First-principles data

## Cs$_{4}$ZnSbCl$_{3}$ [Pmn2$_{1}$]
DFT-r2SCAN results
conduction-band effective mass: 0.28 m_0

## LuTeI [Pmmn]
a calculation of effective masses (r2SCAN on HSE06+D3's structure, without spin-orbit coupling) results
direction-averaged hole mass: 0.47 m_0
electron DOS mass: 1.18 m_0
smallest principal value of the conduction-band effective mass tensor: 0.46 m_0
m*$_{e}$ along the heaviest axis: 0.83 m_0
splitting between the lowest and next conduction bands at the conduction band minimum: 0.00 eV
m*$_{DOS}$,h: 1.21 m_0

## InOCl [Pmmn]
a calculation of effective masses (r2SCAN on HSE06+D3's structure, without spin-orbit coupling) results
direction-averaged hole mass: 1.70 m_0
electron DOS mass: 0.35 m_0
smallest principal value of the conduction-band effective mass tensor: 0.30 m_0
m*$_{e}$ along the heaviest axis: 0.43 m_0
splitting between the lowest and next conduction bands at the conduction band minimum: 2.73 eV
m*$_{DOS}$,h: 5.94 m_0

## Ca$_{3}$Bi$_{2}$ [P-3m1]
DFT-r2SCAN results
density: 5.00 g/cm^3

## ZnNbF$_{6}$ [Fm-3m]
DFT-r2SCAN results
density: 3.54 g/cm^3
energy relative to competing phases: 34 meV atom⁻¹
cohesive energy per atom: 4.63 eV atom⁻¹

## La2C3 [I-43d]
DFT-r2SCAN results
formation enthalpy: -0.30 eV atom⁻¹

## In$_{2}$AsSeBr [Cmc2$_{1}$]
DFT-HSE06 results
calculated E$_{g}$^dir: 1.78 eV
density: 4.57 g/cm^3
energy relative to competing phases: 21 meV atom⁻¹

## Sr$_{2}$LuNbO$_{6}$ double perovskite
DFT-r2SCAN results
density: 6.50 g/cm^3
energy relative to competing phases: -47 meV atom⁻¹
cohesive energy per atom: 6.54 eV atom⁻¹

## Ga$_{2}$GeO$_{5}$ [C2/c]
DFT-r2SCAN results
electron DOS mass: 0.25 m_0
smallest principal value of the conduction-band effective mass tensor: 0.26 m_0
m*$_{e}$ along the heaviest axis: 0.26 m_0
splitting between the lowest and next conduction bands at the conduction band minimum: 3.87 eV
m*$_{DOS}$,h: 4.38 m_0
smallest principal effective mass of holes: 1.99 m_0

## RuOsSi2 [Fm-3m]
DFT-PBEsol results
density: 11.56 g/cm^3
density of states at the Fermi level: 0.14 per eV per atom

## alpha-NaFeO2-type SrHfN$_{2}$
DFT-HSE06 results
calculated VBM–CBM gap: 1.18 eV

## Li2Sc3O5 [C2/m]
DFT-r2SCAN results
photon-energy span of the optically clear window above the lowest-lying plasmon mode: 3.30 eV
energy width of the hyperbolic regime: 0.31 eV
CIELAB chroma: 47
L*: 50
CIE a*: 24
b*: 41